Simulation summary

compound; symmetry; case; theory; remark; result
S₃Sr₂Zn; No. 62; Hᵢ defect; DD-RSH-CAM; -; "transition level above valence band (+1/-1) 2.41 eV; transition level below conduction band (+1/-1) 1.66 eV"
α-PbO2-type O₂Sn; No. 60; Al_{Sn} defect; DD-RSH-CAM; further charges may be stable; "transition level above valence band (0/-1) 2.40 eV; transition level below conduction band (0/-1) 1.91 eV"
YAg2GaS4; P1; Mg on Y's site, site 1a at 0.38 0.59 0.97; HSE; -; "transition level above valence band (+1/0) 0.24 eV; transition level below conduction band (+1/0) 1.51 eV; transition level above valence band (0/-1) 0.34 eV; transition level below conduction band (0/-1) 1.42 eV"
Ir₂S₃; No. 60; Irᵢ defect; r²SCAN with HSE06 band edges; -; "transition level above valence band (+3/+2) 0.22 eV; transition level below conduction band (+3/+2) 1.56 eV; transition level above valence band (+2/+1) 0.47 eV; transition level below conduction band (+2/+1) 1.31 eV; transition level above valence band (+1/0) 0.69 eV; transition level below conduction band (+1/0) 1.09 eV"
In₂Mg₂Se₅; No. 164; Inᵢ defect; HSE; -; "transition level above valence band (+3/+1) 1.02 eV; transition level below conduction band (+3/+1) 0.43 eV; transition level above valence band (+1/0) 1.43 eV; transition level below conduction band (+1/0) 0.01 eV"
NaO₃P; No. 2; C_{O} defect, site multiplicity 2, Wyckoff letter i, coordinates 0.13, 0.91, 0.24; r²SCAN with HSE06 band edges; -; "transition level above valence band (+2/0) 2.24 eV; transition level below conduction band (+2/0) 4.96 eV; transition level above valence band (0/-1) 3.77 eV; transition level below conduction band (0/-1) 3.44 eV; transition level above valence band (-1/-2) 5.57 eV; transition level below conduction band (-1/-2) 1.63 eV"
rutile (O₂Ti); -; (Ga_{Ti}–Al_{Ti}) defect complex; HSE; sensitive to the host's soft mode; "transition level above valence band (0/-2) 0.49 eV; transition level below conduction band (0/-2) 2.89 eV"
H₆Li₂Pt; No. 225; Cd_{Li} defect; HSE; -; "transition level above valence band (+1/0) 3.86 eV; transition level below conduction band (+1/0) 0.03 eV"